DFT results

Formula, Symmetry, System, Functional, Formation enthalpy [eV per atom]
AgAsSe3, "Pbca, No. 61", -, r2SCAN+rVV10, -0.08
GaHF4, "P-1, No. 2", -, r2SCAN+rVV10, -2.52
BaMnTaO5, "P-1, No. 2", -, r2SCAN+U, -2.94
MnZrSe3, "P-31m, No. 162", -, r2SCAN+rVV10, -1.27
niobium triselenide, "P21/m, No. 11", no spin, r2SCAN+rVV10, -0.77
Li4AlBO2N2, "Pmmn, No. 59", -, r²SCAN, -1.74
Sn2VO5, P21/c, -, r2SCAN+U+rVV10, -2.08
barium manganite, "P-6m2, No. 187", -, r²SCAN, -2.62